Li2SiO3 (dilithium metasilicate) in C2/c, #15 by PBE → density 3.30 g/cm³, energy above competing phases 187 meV/atom, cohesive energy 5.20 eV/atom; vs experimental value: Li2SiO3 (Cmc21): density 2.52 g/cm³ (298 K)
HgBr2 in Pnma by r2SCAN+rVV10 → density 6.42 g/cm³, energy above competing phases 14 meV/atom, cohesive energy 1.76 eV/atom; vs experimental value: HgBr2 (Cmc21): density 6.11 g/cm³ (298 K), cohesive energy 1.57 eV per atom (heats of formation)
TaMoCl7 in P4_2/mmc, #131 by r2SCAN+rVV10 → density 3.72 g/cm³, energy above competing phases 126 meV/atom, cohesive energy 3.99 eV/atom
UN2 (uranium dinitride) in Pnma, #62 by r2SCAN → density 12.52 g/cm³, energy above competing phases 237 meV/atom, cohesive energy 6.34 eV/atom; vs experimental value: UN2 (Fm-3m): density 11.799 g/cm³ (X-ray density)
LaCo12B6 in R-3m, #166 by r2SCAN → density 7.97 g/cm³, energy above competing phases -2 meV/atom, cohesive energy 5.39 eV/atom, states at Fermi level 0.53 per eV per atom
(C6H8N2)(I2) in C2/m, #12 by r2SCAN+D4 → density 2.39 g/cm³, energy above competing phases 323 meV/atom
MgZn2-type YRu2 by r2SCAN → density 9.14 g/cm³, energy above competing phases -123 meV/atom, cohesive energy 5.89 eV/atom
La4Ge3 in I-43d, #220 by r2SCAN → density 6.20 g/cm³, cohesive energy 4.88 eV/atom, states at Fermi level 0.026 per eV per atom
ZrBiSb in Pnma, #62 by r2SCAN → density 9.17 g/cm³, energy above competing phases 63 meV/atom, cohesive energy 3.99 eV/atom, states at Fermi level 0.21 per eV per atom
cubic zinc(II) cyanide in P-43m, #215 by r2SCAN → density 1.91 g/cm³, energy above competing phases 284 meV/atom, cohesive energy 5.09 eV/atom; vs experimental value: density 1.852 g/cm³ (C3, cubic)
Cs2GeSe3 in C2/m, #12 by PBE → density 3.92 g/cm³, energy above competing phases -50 meV/atom, cohesive energy 3.09 eV/atom; vs experimental value: Cs2GeSe3 (monoclinic): density 4.248 g/cm³ (X-ray density)
Ta2VFe3Sb3 in Imm2, #44 by r2SCAN+rVV10 → density 10.47 g/cm³, energy above competing phases 29 meV/atom, cohesive energy 5.14 eV/atom